Formula; Case; Functional; Remark; E_seg vs. substitutional solute in bulk Ru (E_seg < 0: segregation favored) [eV]
Ti at the (21-31) twin boundary in hcp Ru; solute replacing Ru at 0.9 Å from the GB plane, coverage of 1 atom per 0.93 nm²; DFT (r2SCAN); this method missed its lab check; -0.33